DFT results

Crystal & Space group & Case & Functional & Result & experiment \\
\hline
wurtzite AlAs & P63mc & (11-20) surface, 6.0 Å film & rSCAN & E$_{vac}$ − E$_{CBM}$ 4.43 eV & AlAs (F-43m): electron affinity 3.5 eV (approximate value) \\
Ag$_2$Cu$_3$NiSn$_2$ & Pm, no. 6 & neutral antisite copper on the silver sublattice (Cu$_\text{Ag}$) (next to 2 Ag, 6 Cu and 4 Sn), 32-atom cell & DFT-r2SCAN & DOS within ~0.4 eV of E$_F$ 0.351 states/eV per atom & - \\
Ti$_5$In & Amm2, no. 38 & - & MACE-MPA-0 (machine-learned potential) & bulk elastic modulus 107 GPa & - \\
WMo2Cr & P4mm & (110) surface, 4.3 Å film & r2SCAN+rVV10 & E$_{vac}$ − E$_F$ 4.63 eV & - \\